hydroxylated (1̄11) surface of monoclinic HfO₂ with 2.3 terminal and 2.3 bridging OH groups per nm², surface O atom (bonded to H and Hf, and to B of the adsorbate; 0.1 Å above the adsorbate-free surface's top heavy atom) beside intact adsorbed BMe3, coverage 0.76 per nm² | HSE06 ΔSCF on r2SCAN+rVV10 geometries (remark: its lab check passed, but had no case like this) | O 1s binding energy (referenced to the vacuum level of the adsorbate-free surface, calibrated to one measured line): 536.80 eV | O 1s CLS relative to the substrate component: 1.61 eV
silanol-terminated α-quartz SiO₂(0001) slab (geminal SiOH: 9.7 nm⁻²), surface O atom (bonded to H and Si, and to Ga of the adsorbate; donating an H bond to O; 0.1 Å below the adsorbate-free surface's top heavy atom) beside intact adsorbed GaCl3, coverage 0.70 per nm² | HSE06 ΔSCF on r2SCAN+rVV10 geometries (remark: its lab check passed, but had no case like this) | O 1s binding energy (referenced to the vacuum level of the adsorbate-free surface, calibrated to one measured line): 538.97 eV | O 1s CLS relative to the substrate component: 0.99 eV